Computed values

Compound & Symmetry & Case & Method & Remark & Result \\
\hline
ScHfCu4 & P4/mmm & - & HSE06 & - & formation energy -0.19 eV per atom \\
CsLuScF7 & Amm2 & - & PBEsol & - & volume 15.7 Å³ per atom \\
AuSnBi & F-43m & - & rev-vdW-DF2 & - & mean Fermi velocity 7.810 10⁵ m/s \\
CsRbBr2 & P-3m1 & (2+2) SL & HSE06 & - & calculated band gap 5.10 eV \\
Rb2InScS4 & P2/m & - & r²SCAN+D3(BJ)-ATM & - & static dielectric constant 13.0 \\
CuIrGa2 & Fm-3m & - & LDA & - & volume 13.3 Å³ per atom \\
AgBi3O6 & P2/m & - & HSE06 & - & calculated smallest direct gap 1.689 eV \\
WS & I4_1md & - & r²SCAN & - & density of states within about 0.2 eV of the Fermi level 0.633 states/eV per atom; mean Fermi velocity 4.602 10⁵ m/s; Drude plasma energy (mean over directions) 5.648 eV; Drude plasma energy (in the basal plane) 6.370 eV; Drude plasma energy (along c) 3.816 eV; resistivity times mean free path, ρλ (mean over directions) 8.556 10⁻¹⁶ Ω m² \\
EuSi2 & P6/mmm & - & PBEsol & not the ground state; doubtful: differences from other cells or methods may come from unequal k-meshes, smearings or other settings & lowest optical phonon at the zone centre (negative if imaginary) 77.47 cm⁻¹ \\
Pd10ZnIn & C2/m & - & optB86b-vdW & - & density of states within about 0.4 eV of the Fermi level 1.065 states/eV per atom \\
Ga4Al4TeSe7 & P3m1 & +2% uniaxial deformation along [11-20] & PET-MAD-S 1.6+D3(BJ) (machine-learned potential) & - & energy relative to the unstrained cell 2.583 meV/atom; uniaxial stress, positive in tension 1.619 GPa \\
KYS2 & R-3m & +2% (11-20) biaxial strain, out-of-plane dimension fixed & WC & - & calculated smallest direct gap 2.932 eV \\